Simulation summary

r2SCAN+D3(BJ)-ATM predicts that a neutral barium vacancy (site 2 of 2) in Ba<sub>3</sub>O<sub>9</sub>SnTi<sub>2</sub> (Cmm2) (pure-element reservoirs, 30-atom supercell) (remark: doubtful) has a formation energy of 10.1 eV.
DFT-PBEsol gives a neutral gallium interstitial in GaIn<sub>2</sub>N<sub>3</sub> (P3m1) (pure-element reservoirs, 36-atom supercell) (remark: doubtful: it includes the strain energy of another functional's geometry) a formation energy of 3.0 eV.
DFT-PBEsol gives neutral antisite gallium on the tin sublattice in Ca<sub>2</sub>GaSn (Amm2) (pure-element reservoirs, 28-atom supercell) a formation energy of 0.7 eV.
MACE-MPA-0 (machine-learned potential) predicts that neutral oxygen in an interstitial position in ordered AlSb<sub>0.75</sub>As<sub>0.25</sub> (P-43m) (pure-element reservoirs, 32-atom supercell) has a formation energy of -2.3 eV.
MACE-MPA-0 (machine-learned potential) predicts that a neutral O vacancy (next to 1 Hf and 2 Si) in HfSiO4 (Cmmm) (24-atom cell, from the pure elements) has a formation energy of 5.6 eV.
DFT-PBE predicts that a neutral S-on-Se antisite in Ge2SSe (Cm) (36-atom cell, from the pure elements) (remark: doubtful: it includes the strain energy of another functional's geometry) has a formation energy of -0.1 eV.
DFT-r2SCAN predicts that a neutral tellurium vacancy (site 3 of 5) in a sheet of Bi<sub>2</sub>Sb<sub>2</sub>SeTe<sub>5</sub> (pure-element reservoirs, 20-atom supercell) (remark: doubtful: it includes the strain energy of another functional's geometry) has a formation energy of 1.9 eV.
r2SCAN+D3(BJ) gives a neutral cesium vacancy in vacancy-ordered double perovskite Cl<sub>6</sub>Cs<sub>2</sub>Sn (pure-element reservoirs, 36-atom supercell) (remark: doubtful: it includes the strain energy of another functional's geometry) a formation energy of 6.5 eV.
DFT (LDA) gives a neutral Se-on-Te antisite in a sheet of Sb2Se2Te (35-atom cell, from the pure elements) a formation energy of -0.2 eV.
DFT-PBEsol gives neutral antisite lead on the cadmium sublattice in CdPb<sub>3</sub>SSe<sub>3</sub> (R3m) (pure-element reservoirs, 32-atom supercell) a formation energy of 0.0 eV.
DFT-PBE gives a neutral O vacancy (next to 1 Ge and 1 Zr) in Zr2GeSiO8 (P-4m2) (24-atom cell, from the pure elements) a formation energy of 3.9 eV.
DFT-PBEsol gives a neutral Al-on-Y antisite in LaYAl2O6 (Imm2) (40-atom cell, from the pure elements) a formation energy of 4.0 eV.
PBE+D3(BJ) gives neutral antisite germanium on the tin sublattice (site 2 of 2) in ordered Sn<sub>0.75</sub>Ge<sub>0.25</sub>O<sub>2</sub> (Immm) (pure-element reservoirs, 24-atom supercell) (remark: doubtful: it includes the strain energy of another functional's geometry) a formation energy of 0.5 eV.
PBE+D3 gives a neutral gallium vacancy (4-fold site) in CGa<sub>2</sub>S (P3m1) (+2% biaxial epitaxial strain on (0001) (ordered-phase indexing), 36-atom simulation cell, elemental phases as reference) (remark: doubtful: it includes the strain energy of another functional's geometry) a formation energy of 3.0 eV.
PBE+D3(BJ) gives neutral antisite sulfur on the selenium sublattice in MoNbS<sub>2</sub>Se<sub>2</sub> (P-6m2) (pure-element reservoirs, 24-atom supercell) a formation energy of -0.5 eV.
BLYP predicts that a neutral silicon vacancy (site 3 of 4) in CGe<sub>4</sub>Si<sub>4</sub>Sn (Cm) (pure-element reservoirs, 30-atom supercell) (remark: doubtful: it includes the strain energy of another functional's geometry) has a formation energy of 0.1 eV.